| Compound | System | Theory | QTAIM atomic charge of Zr in the ground state [e] | Change in Zr Bader charge relative to the perfect crystal [e] |
|---|---|---|---|---|
| baddeleyite (zirconia) | Rh-for-Zr substitution, charge -1, atom: Zr with 7 O at 2.06 to 2.30 Å, 3.6 Å from the defect | r²SCAN | 2.65 | -0.01 |